First-principles data

1. ZrB2 [P6/mmm], Ta migration by the vacancy mechanism, on Zr's site, paired with a vacancy of Zr: optB86b-vdW on r2SCAN geometries (remark: not checked against measurements; may not be converged with the cell's size) impurity–vacancy binding energy (positive if attractive) 0.36 eV